Calculated properties

| compound | symmetry | theory | calculated energy band gap [eV] | experiment |
|---|---|---|---|---|
| triclinic sulphur | P-1 | HSE12s | 3.32 | S (orthorhombic, Fddd): band gap = 2.6 eV |
| triclinic In<sub>2</sub>GaBNP<sub>3</sub> | P1 | AM05 | 0.26 | - |
| MgZnAg4Si2S8 | Amm2 | SOGGA11 | 1.55 | - |
| tetragonal LiAgAlGaS<sub>4</sub> | I-4 | HSE06 | 3.53 | - |